{"formula": "C6H6KNaO7", "sg": "P-1", "xc": "r²SCAN+rVV10", "C45 [GPa]": 14.7, "C46 [GPa]": 11.5, "C56 [GPa]": 9.4}